Simulation summary

We ran B2GP-PLYP-D3(BJ)//ωB97X-D3(BJ) on the gas-phase dissociative ionization e⁻ + Mo(CO)(PH3) → Mo(CO)⁺ + PH3 + 2 e⁻ (remark: not checked against measurements; a ground state's spin is unsure; the neutral has a lower form) and found that its Eth (thermochemical, 0 K) is 7.73 eV.